Formula; Space group; Functional; Lowest optical-branch frequency at the BZ center (negative for an imaginary mode) [cm^-1]
cubic NiScP; F4̄3m; r²SCAN; 248.0